According to rev-vdW-DF2, the transition state for diffusion of O into the Al-terminated θ-CuAl2(001) surface (5.5 O nm⁻² adsorbed layer with 4 atoms per cell, most weakly bound atom, between its lowest-energy site at depth 0 to 2.15 Å and that at depth 2.15 to 5 Å, other atoms of the layer left on the surface) has an O z-coordinate relative to the top atoms of the clean slab (positive towards vacuum) of -2.52 Å, an O–Al NN distance of 1.84 Å, a d(O–O) to the nearest other atom of the adlayer of 5.55 Å and an AIM atomic charge q_O of -1.79 e. At the rev-vdW-DF2 level, subsurface O (interstitial) at stepped Rh(211) (weakest-bound of 7 O_ads per cell (9.9 nm⁻²) taken to its lowest-energy site with depth between 2.15 and 4.3 Å, the rest remaining O_ads) shows an O z-coordinate relative to the top atoms of the clean slab (positive towards vacuum) of -2.91 Å, an O–Rh NN distance of 1.92 Å, a d(O–O) to the nearest other atom of the adlayer of 4.23 Å and an AIM atomic charge q_O of -0.81 e. According to rev-vdW-DF2, the transition state for diffusion of O into the TiN(100) surface (O coverage 1.4 atoms/nm², between the most stable subsurface sites at depths of up to 2.15 Å and 2.15–4.3 Å) has an O z-coordinate relative to the top atoms of the clean slab (positive towards vacuum) of -2.13 Å, an O–N NN distance of 1.38 Å, an O–Ti NN distance of 1.91 Å and an AIM atomic charge q_O of -0.93 e. According to rev-vdW-DF2, the saddle point for O migration into the Al/Rh-terminated (110) surface of RhAl (O coverage 1.3 atoms/nm², between the most stable subsurface sites at depths of up to 2.15 Å and 2.15–4.3 Å) has an O z-coordinate relative to the top atoms of the clean slab (positive towards vacuum) of -2.21 Å, an O–Al NN distance of 1.75 Å and an AIM atomic charge q_O of -1.43 e.